Zn at the Σ13 (510)[001] symmetric tilt grain boundary in bcc Mo, one solute atom per 0.76 nm²
functional: r2SCAN meta-GGA
remark: only its sign was checked against measurements
Rice-Wang ΔW$_{sep}$ per solute, no solute migration to a better surface site after cleavage (< 0 embrittling): -1.12 eV
change in the Griffith work of interfacial separation due to the solute (solute left at the site where cleavage finds it): -0.24 J/m2

Ge at the Σ9 (221)[1-10] symmetric tilt grain boundary in fcc Cu, one solute atom per 0.77 nm²
functional: DFT (PBEsol)
remark: only its sign in r2SCAN was checked against measurements
change in Griffith work of interfacial separation per solute atom (Rice-Wang, negative if embrittling), solute at the energetically preferred site on either fracture surface: -0.60 eV

interstitial N at the coincidence interface of Pnma NiSi(010) with two sheets of graphene, one solute atom per 1.13 nm², matched at 4:21 surface cells, rotated by 12.6°, graphene strained by 2.4% and 1%
functional: RPBE+D4
remark: the same calculation in r2SCAN missed its lab check; an idealized interface, with no sites tried inside the graphene
ΔW$_{sep}$ per solute atom (Rice-Wang), solute on the NiSi fracture surface, negative for embrittlement: 0.06 eV

Co at the [1$\bar{1}$00](11$\bar{2}$3) STGB in hcp Ru (tilt axis [1$\bar{1}$00], boundary plane (11$\bar{2}$3)), one solute atom per 0.83 nm²
functional: DFT (PBEsol)
remark: only its sign in r2SCAN was checked against measurements
Rice-Wang ΔW$_{sep}$ per solute, no solute migration to a better surface site after cleavage (< 0 embrittling): -0.15 eV